{"compound": "In2SnTeO8", "space_group": "#65", "system": "(010) slab, film thickness 3.5 Å", "method": "DFT-HSE06", "theoretical minimum direct band gap [eV]": 2.444}
{"compound": "Sb2OSSe", "space_group": "#12", "system": "2D sheet, layer count 1", "method": "HISS+SOC", "theoretical minimum direct band gap [eV]": 2.768}
{"compound": "KSnFBr2", "space_group": "#11", "system": "2D sheet, 2-layer slab", "method": "HSE12s", "theoretical minimum direct band gap [eV]": 3.941}
{"compound": "Rb2MgZn2Se4", "space_group": "C2/m", "system": "(010) surface, 6.0 Å film", "method": "HISS", "theoretical minimum direct band gap [eV]": 1.806}